Calculated properties

Task: estimate the r2SCAN + Boltzmann transport result for D019 Al3Y(0001) with one adsorbed F atom per cell (lateral cell area of 137 Å²) (remark: this method missed its lab check on pure metals; includes a change of the whole surface's reconstruction).
Answer: fraction of drift momentum lost in surface scattering, 1 - p (0 if specular) 0.674, dρ/d(1/t) per surface in the thick-film limit 40.40 μΩ cm nm, diffuse surface scattering cross section per defect 47.2 Å² and resistivity-thickness product increment from surface defects, per unit areal density (1 nm⁻²), referenced to the clean surface 28.29 μΩ cm nm

Q: What does PBEsol + Boltzmann transport give for D513 Cu2Al3(11-20) with 16.2 O atoms per nm², deposited at random and annealed (averaged over 2 independent structures, in-plane cell area 142 Å²) (remark: the same calculation in r2SCAN missed its lab check on pure metals; a wider cell would probably scatter more)?
A: The fraction of drift momentum lost in surface scattering, 1 - p (0 if specular) is 0.768, the dρ/d(1/t) per surface in the thick-film limit, averaged over transport directions is 20.68 μΩ cm nm, the Δρ·d per surface, thick-film limit, I ∥ [0001] is 25.48 μΩ cm nm and the Δρ·d per surface, thick-film limit, I ∥ [1-100] is 15.83 μΩ cm nm.